DFT results

We ran r2SCAN+rVV10 on 1T-NbTe2 (P-3m1) and found that its W_adh with MgO(001) (DFT, r²SCAN+rVV10) is 0.42 J/m^2 and its interfacial energy with MgO(001) (r2SCAN+rVV10) is 1.04 J/m^2.

We ran r2SCAN+rVV10 on cubic silicon (100) on rock-salt magnesium oxide (100) and found that its interfacial work of separation is 0.656 J/m^2, its shortest interatomic distance across the interface is 1.73 angstrom and its interfacial dipole energy is 2.03 eV.